| Compound | Symmetry | System | Theory | Formation energy [eV] |
|---|---|---|---|---|
| Ga3Al4P2As5 | I-4m2, #119 | neutral missing gallium atom (next to 2 As and 2 P), 28-atom cell, chemical potentials of the pure elements | r2SCAN | 4.4 |